Calculated properties

According to HSE06 at r2SCAN's lattice, the complex formed by F substituting for O and C substituting for Al (FO–CAl) in sapphire (Al₂O₃) (charge state 0, C1 symmetry) has a ⟨d(C–O)⟩ over 3 O neighbors of the defect C of 1.484 Å and a ⟨d(F–Al)⟩ over 2 Al neighbors of the defect F of 1.860 Å.

At the HSE06 at r2SCAN's lattice level, the complex formed by F substituting for O and C substituting for Si (FO–CSi) in α-quartz SiO₂ (P3₂21) (charge state +1, C1 symmetry) shows a ⟨d(C–O)⟩ over 3 O neighbors of the defect C of 1.274 Å and a F–Si bond length at the defect of 1.585 Å.